DFT results

According to r2SCAN on r2SCAN+rVV10 geometries, a free-standing (110) film of 8 cation layers cut from monoclinic (P21/c) HfO2 (with 1 × (3 O replaced by 2 N) on each face per 38 Å² cell) (remark: not checked against measurements) has an E_surf (mean of both faces, relative to the crystal and free NH3 and H2O at 0 K) of 3.8 J m-2, an E_form referenced to monoclinic P21/c bulk and free molecular NH3 and H2O at 0 K of 1123.5 meV per cation, an energy to replace 3 O of the bare film with 2 N, using NH3 and producing H2O (negative if favored) of 5.058 eV and an abs(E_vac(top face) − E_vac(bottom face)) of 0.00 eV.